Computed values

DD-r²SCAN gives the Ti_Hf-Ga_Hf complex in ordered Hf0.5Zr0.5O2 (Pc) (alloy with ordered site occupancies, energetically preferred defect structure taken separately for each charge) (remark: the pair may not be bound; its two charges lie on unlike sites or axes; not checked against measurements) a (−1/−2) double acceptor level above the valence band of 4.28 eV, a shift per unit pressure of the (-1/-2) defect level measured from the valence band edge, ET − EV of 17 meV/GPa and a pressure coefficient of EC − ε(-1/-2) of -3 meV/GPa. DFT-HSE06 predicts that Nb7B4C4 (Immm) (r2SCAN-relaxed structure, a < b < c) has an a-axis ρ₀λ figure of merit in the constant-mean-free-path approximation of 13.8 ×10⁻¹⁶ Ω m², a resistivity–mean free path product for transport along b, constant-λ approximation of 16.6 ×10⁻¹⁶ Ω m², a resistivity–mean free path product for transport along c, constant-λ approximation of 60.1 ×10⁻¹⁶ Ω m² and a ρλ (constant λ, from direction-averaged σ) of 20.1 ×10⁻¹⁶ Ω m². ωB97M-V//ωB97X-D3(BJ) predicts that the gas-phase ion-pair formation e⁻ + Se(NH2)(OtBu) → Se(OtBu)⁺ + NH2⁻ + e⁻ (remark: not checked against measurements) has a thermodynamic threshold (T = 0 K) of 10.09 eV. RPBE//rev-vdW-DF2 gives CH2NCCH on Al/Cu-terminated θ-CuAl2(101) (remark: the same calculation in rev-vdW-DF2 missed its lab check on binding energies) a ΔG of adsorption at 200 °C and a pressure of 10 Pa, harmonic adsorbate model of -0.20 eV, a ΔG of adsorption at 300 °C and a pressure of 10 Pa, harmonic adsorbate model of 0.09 eV and a ΔG of adsorption at 400 °C and a pressure of 10 Pa, harmonic adsorbate model of 0.38 eV. r²SCAN+rVV10//rev-vdW-DF2 predicts that the reaction Ni(CO)* → Ni* + CO* on Al-terminated NiAl(100) (remark: the same calculation in rev-vdW-DF2 missed its lab check; the barrier may be too low, as DFT didn't follow the whole path) has a reaction barrier measured from the adsorbed reactant of 1.28 eV. optB88-vdW//rev-vdW-DF2 predicts that the decomposition of Ni(CO)4* to Ni(CO)3* + CO* on N(CH3)2-covered Ni/Si-terminated NiSi(111) at 2.6 N(CH3)2/nm² (surface cell area 1.16 nm²) (remark: the same calculation in rev-vdW-DF2 missed its lab check on clean surfaces' barriers; the layer rearranges into a higher form than its reference, and a lower one may exist; it binds differently on the clean surface; the clean surface's value is doubtful) has a ΔEa,app (covered − clean), with gas-phase reference states of 0.75 eV. ωB97M-V//r²SCAN+rVV10 gives the reaction OH* + N2H4 → NHNH2* + H2O (surface group's replacement) on hydroxylated bixbyite In2O3(111) with 3.4 bridging OH/nm² (1.78 nm² surface cell) (remark: not checked against measurements) an adsorption energy before reaction (negative if bound) of -1.38 eV, an overall reaction energy, from separated reactants to separated products of -0.31 eV, a pre-desorption reaction energy, from separated reactants to adsorbed products of -0.97 eV and an E_des of the gaseous product of 0.66 eV. DFT-r2SCAN gives GaN, layered hexagonal, buckling suppressed by constraint, cation-site dopants Li (8.33%) and Ti (16.7%) (unstressed, disorder represented by a single Ga36Ti8Li4N48 quasirandom cell) (remark: not checked against measurements) an a-axis lattice constant of 3.351 Å and a c of 4.557 Å. DFT-r2SCAN predicts that cleavage through a sheet of Cd on Ir sites in the (111) plane of Ir (Fm-3m) (3.91 Cd per nm² or 1 per 4 primitive cells of the plane, neutral cell, cut between atomic planes 2.22 Å apart) (remark: not checked against measurements) has a change in the work of rigid separation from the pure host value, per cadmium atom of -0.77 eV, a theoretical cohesive strength for rigid-block separation of 37.3 GPa and a relative change in maximum cleavage stress compared with the pristine crystal of -12.2 %. harmonic transition-state theory on r²SCAN+rVV10//rev-vdW-DF2 gives the surface reaction SiI3OH* → SiI3* + OH* on tetragonal MoSi2(110) (Mo/Si termination) (remark: the same calculation in rev-vdW-DF2 missed its lab check on barriers) a log10(k1/s⁻¹), forward step, T = 200 °C of -1.5, a log10(k1/s⁻¹), forward step, T = 300 °C of 1.0, a log10(k1/s⁻¹), forward step, T = 400 °C of 2.7, a 300 °C reverse rate constant per site at unit coverages, log10(k/s⁻¹) of 1.6 and a log10 of the fraction of gas-phase collisions with the surface that lead to reaction at 300 °C of 0.0. ωB97X-D3(BJ) predicts that the gas-phase oxidative addition Ru(CH3)Cp(CO) + CH3OH → RuH(CH3O)(CH3)Cp(CO) has an activation entropy ΔS‡ at 298 K and 1 bar for the singlet pathway from isolated reactants of -185.8 J/(mol K) and a ΔZPVE from the separated reactants to the singlet TS of -0.3 kJ mol⁻¹. DFT-r2SCAN predicts that Cu on La's site in hexagonal La2O3 (P-3m1) has a QTAIM charge of the Cu atom with the defect in the -4 charge state of -0.19 e. HSE06 (relaxed in HSE06) gives a-In-Si-O (In:Si = 5:1) containing an H_i defect (155-atom supercell, sample 5) (remark: a learned potential made the glass; not checked against measurements; the RPA puts such levels lower in energy) an Ec − E(+1/-1) between the ground-state sites of the two charge states (q = -1: hydride only) of -1.16 eV and a (+1/-1) charge transition level below the conduction band minimum, between the most stable site of each charge state of -0.53 eV. DD-PBE0 on HSE06 geometries gives Y on Zr's site next to interstitial H in ZrSiO4 (I41/amd) (charge -1, spin 1/2, about C1 symmetry, nucleus: O with 1 Si at 1.61 Å and 2 Zr at 2.18 to 2.20 Å, 2.2 Å from the atom with the most spin) (remark: this charge is never the stable one) a ¹⁷O isotropic hyperfine coupling constant of 5.70 MHz, a ¹⁷O anisotropic hfi parameter (A∥ − a)/2 of -2.25 MHz and a spin-up minus spin-down electron count in the atom's Voronoi cell of 0.047 electrons. transition-state theory on rev-vdW-DF2//r²SCAN+rVV10 gives the reaction W(CO)6 → W(CO)5* + CO (neutral ligand's displacement) on hydroxylated HfO2 (monoclinic) (-111), 2.3 terminal + 2.3 bridging OH/nm^2 (1.31 nm² surface cell) (remark: not checked against measurements; the barrier may be largely the molecule's release from another site) a common logarithm of the barrier-crossing frequency per free site, in s⁻¹, from the gas at 1 Torr and 100 °C of -10.1, a common logarithm of the barrier-crossing frequency per free site, in s⁻¹, from the gas at 1 Torr and 200 °C of -8.0, a common logarithm of the barrier-crossing frequency per free site, in s⁻¹, from the gas at 1 Torr and 300 °C of -6.5 and a common logarithm of the barrier-crossing frequency per free site, in s⁻¹, from the gas at 1 Torr and 400 °C of -5.5. DFT-r2SCAN gives AlP (space group F-43m) doped with 7.6×10²⁰ cm⁻³ Ge occupying 3.12% of the Al sublattice (neutral dopant in a -43m configuration, repeated periodically, cell clamped at the dopant-free r2SCAN lattice) (remark: not checked against measurements) an average distance from Ge to its nearest neighbors of 2.388 Å, an off-site displacement of the germanium atom of 0.00 Å and an average first-shell distance around the replaced atom in the undoped lattice of 2.372 Å.